Computed values

formula & symmetry & case & theory & remark & result \\
\hline
Ca$_{2}$ScS$_{4}$ & Cmmm, No. 65 & - & r²SCAN & the magnetic order is undecided & largest local moment 0.18 μB; saturation magnetization 0.04 T; spin polarization ratio at the Fermi energy (absolute value) 5 %; energy by which FM order is favored over the best competing order 0.0 meV per magnetic atom \\
Mg3Sb2As4 & C2/m & - & the learned potential PET-MAD, at its own relaxed structure and not DFT's & - & volume V after geometry optimisation with a machine-learned force field 27.25 Å³/atom; MLIP formation energy (MLIP-relaxed structures) -0.382 eV per atom; ΔE$_{MLIP}$ vs. competing phases (all phases MLIP-relaxed) 69 meV/atom \\
SnMoO$_{4}$ & I4$_{1}$md, No. 109 & - & r2SCAN+U & - & cell volume per atom 11.8 Å³/atom \\
Na4CdO3 & Cc & (010) surface & r2SCAN+rVV10 & - & specific surface energy 0.78 J/m2 \\
Zr$_{3}$Tl$_{2}$B$_{4}$ & P-3m1, No. 164 & - & r²SCAN & - & ρ$_{calc}$ 8.97 g/cc; energy above the convex hull of competing phases 86 meV/atom; energy of cohesion 5.78 eV per atom; DOS(E$_{F}$) 0.42 per eV per atom \\
AgAl$_{2}$SbSe$_{2}$ & I-4m2, No. 119 & - & r2SCAN+rVV10 & - & net spin moment 0.00 μB per atom \\
Lu$_{2}$Co$_{3}$NiTl$_{2}$ & Pmm2, No. 25 & - & r²SCAN & the magnetic order is undecided & net spin moment 0.65 μB per atom \\
Ti$_{6}$MnSb & Pm-3, No. 200 & double counting: fixed, bands: pbesol, kelvin: 600 & PBEsol+DMFT at 600 K with a fixed double counting, paramagnetic & - & DMFT bandgap E$_{g}$ in the PM phase 0.0 eV; long-time μ$_{loc}$ (DMFT) 2.29 μB; equal-time local moment from DMFT 2.94 μB \\
SnSb2O7 & C2221 & - & r2SCAN+rVV10 & - & formation enthalpy -1.57 eV per atom \\
CrAu$_{7}$Bi & C2/m, No. 12 & - & r²SCAN & - & ρ$_{calc}$ 15.57 g/cc; energy above the convex hull of competing phases 15 meV/atom; energy of cohesion 3.34 eV per atom; DOS(E$_{F}$) 0.28 per eV per atom \\
Fe$_{13}$Pt$_{3}$ & Amm2, No. 38 & - & r²SCAN & - & largest local moment 3.03 μB; saturation magnetization 2.21 T; spin polarization ratio at the Fermi energy (absolute value) 50 %; energy by which FM order is favored over the best competing order 87 meV per magnetic atom \\
Ga(HF$_{2}$)F$_{2}$ & Cc, No. 9 & - & r2SCAN+rVV10 & - & net spin moment 0.00 μB per atom \\
FeTa$_{2}$Te$_{6}$ & C2/m, No. 12 & - & r2SCAN+rVV10 & - & ρ$_{calc}$ 8.43 g/cc; energy above the convex hull of competing phases 20 meV/atom; energy of cohesion 4.37 eV per atom; DOS(E$_{F}$) 0.30 per eV per atom \\
GeRu$_{2}$O$_{6}$ & P2/c, No. 13 & - & r²SCAN & - & net spin moment 0.00 μB per atom \\
Sr$_{5}$As$_{2}$O$_{2}$ & Ima2, No. 46 & - & r²SCAN & - & calculated smallest valence-to-conduction band separation at the same k-point 1.67 eV \\
Na$_{7}$TaO$_{6}$ & R3, No. 146 & - & r²SCAN & - & ρ$_{calc}$ 4.02 g/cc; energy above the convex hull of competing phases 75 meV/atom; energy of cohesion 4.27 eV per atom \\